First-principles data

crystal  space group  system  theory  remark  result
KLiO6Ta2  C2  v_Ta^{0} (site 1 of 2), 30-atom cell  GGA-PBEsol  -  mean outward shift of the defect site's first shell of neighbours -0.030 Å; largest shift of a host atom 1.160 Å
CaCd3 (111)  Pm-3m  5.3 Å film  GGA-PBEsol  doubtful  density of states within about 0.2 eV of the Fermi level 0.581 states/eV per atom